Calculated properties

Task: estimate the HSE06 hybrid DFT result for ordered Rb₀.₅K₀.₅InBr₂ (P2/m, monoclinic).
Answer: calculated band gap 3.3 eV

Task: estimate the HSE06 hybrid DFT result for Li<sub>2</sub>SrMnCl<sub>6</sub> (R3, no. 146).
Answer: calculated band gap 5.8 eV